Computed values

We ran PBEsol on PbSiCSn in P3m1 and found that its V/N is 21.6 A^3/atom. When WSnS2Se2 in P-6m2 is calculated with BEEF-vdW (remark: doubtful: it relaxed to a cell whose proportions differ from the given one's by over 8%), the V/N is 23.3 A^3/atom. When Mn2Co3Al in Cmmm (+0.75% biaxial strain in the (100) plane) is calculated with PBEsol, the V/N is 11.2 A^3/atom. When Zr2AgZn in P4/mmm is calculated with HSE12s, the V/N is 19.4 A^3/atom.